Calculated properties

crystal, space group, system, method, remark, result
SnSi2Ge3, C222, "+2% biaxial strain in the (001) plane, other dimensions held", HSE06@PBE, -, "calculated direct gap Eg,dir 0.698 eV"
Ga2In3P5, Imm2, -, RPBE, doubtful: it includes the strain energy of another functional's geometry, enthalpy of formation -0.28 eV atom⁻¹
Nb₂RuCu, "P4/mmm, No. 123", uniaxial [001] strain of -2%, DFT-r2SCAN, -, lattice parameter a 3.033 Å; unit-cell edge length c 6.694 Å; density ρ 9.451 g/cm^3; average distance from each atom to its closest neighbor 2.720 Å; min. Cu–1NN distance 2.720 Å; maximum first-shell Cu–neighbour separation r_max 3.033 Å
ordered CdS₀.₅Te₀.₅, "P4̄m2, No. 115", -, DFT-PBE, -, lowest Γ-point phonon frequency excluding acoustic modes (imaginary reported as negative) 42.20 cm-1